Simulation summary

Compound & Symmetry & Case & Theory & Ionization potential [eV] \\
\hline
ZrHf$_{3}$Se$_{8}$ & C2/m, monoclinic & nanosheet, 1L nanosheet & LDA & 5.72 \\
MgCd2O3 & P3m1 & (11-20) surface, 8.7 Å film & r²SCAN & 5.64 \\
rhombohedral perovskite lanthanum gallate(11$\bar{2}$0) surface & - & 11.2 Å thick film & RPBE & 5.84 \\
Cd$_{2}$CaP$_{2}$(11$\bar{2}$0) surface & P$\bar{3}$m1, trigonal & 4.3 Å thick film & PBEsol & 4.71 \\